First-principles data

According to r2SCAN+rVV10, a polar Pca2_1 Hf0.5Zr0.5O2(001) slab between the Ti faces of two TiN(111) electrodes shorted together (8 cation planes thick, ordered alloy, rock-salt TiN strained to fit the film, abrupt single-domain model, polarization counted from cubic fluorite, polarized from bottom to top, with one added O atom between cation planes 5 and 6 from the bottom, one per 79 Å², neutral cell) (remark: not checked against measurements; the added atom left the layer that it was put in; the film became distorted at an interface) has a defect formation energy of the additional O, from O2 at 0 K, without corrections of -4.93 eV, a Bader electron transfer from the defect to the bottom electrode atoms of -0.03, a Bader electron transfer ΔN (defect → top-electrode atoms) of 0.03 and a Bader charge of the added O of -1.29 e.